Computed values

C16H9NO2S in P-1, No. 2 by r2SCAN+rVV10 => C–H nearest-neighbor distance 1.08 angstrom, C–O nearest-neighbor distance 1.21 angstrom, C–N nearest-neighbor distance 1.30 angstrom, C–C nearest-neighbor distance 1.38 angstrom, C–S nearest-neighbor distance 1.71 angstrom
Li7Nb8O24 in P1, No. 1 by DFT (r2SCAN) => C11 182 GPa, C12 77.8 GPa, C13 68.8 GPa, C22 202 GPa, C23 63.2 GPa, C33 189 GPa
GaNiSr2Zn6 in R-3m, No. 166 by DFT (r2SCAN) => gallium electric field gradient (Vzz) 1.77 ×10²¹ V/m², quadrupole asymmetry parameter for gallium 0.00, Ga quadrupolar coupling constant CQ (absolute value) 7.34 MHz, highest-frequency Ga NQR line 3.67 MHz
Fe3SiTi2 in P63/mmc, No. 194 by DFT (r2SCAN) => mean ε2 over 800–2500 nm (interband only, no Drude term) 48